Within r2SCAN, diiron arsenide (P4/nmm, #129) is found to have a Fe 3d electron count per atom (filled states) of 6.7, a band center ε_3d − EF of occupied Fe states of -2.79 eV, an As 4s electron count per atom (filled states) of 1.7, a band center ε_4s − EF of occupied As states of -11.98 eV, an As 4p electron count per atom (filled states) of 4.0 and a band center ε_4p − EF of occupied As states of -4.38 eV.
Within r2SCAN+U, Cs2F6LiTi (C2/m, #12) is found to have a cell volume per atom of 17.5 A^3/atom.
Nb2Te3Se (P-6m2) was studied in r2SCAN+rVV10, where its Nb 4d electron count per atom (filled states) equals 4.2, its band center ε_4d − EF of occupied Nb states equals -2.42 eV, its Te 5s electron count per atom (filled states) equals 1.8, its band center ε_5s − EF of occupied Te states equals -11.06 eV, its Te 5p electron count per atom (filled states) equals 4.2 and its band center ε_5p − EF of occupied Te states equals -2.68 eV.
CuO8P2Ti (P1, #1) was studied in r2SCAN+U, where its O 2p electron count per atom (filled states) equals 5.0 and its barycentre of the filled part of the O 2p band referenced to the valence band edge Ev equals -3.57 eV.